DFT results

At the DFT-r2SCAN level, the (1 0 0) face of Hf₃Ga₂Sb [Pbcm] (Sb termination above Hf) shows a tensile surface stress averaged over directions of 3.7 N/m.
At the r²SCAN+rVV10 with HSE06 band edges level, a V_{Zn} center in CsTbZnSe₃ [Cmcm] shows an emission width at 300 K (electron capture at charge -1) of 0.43 eV.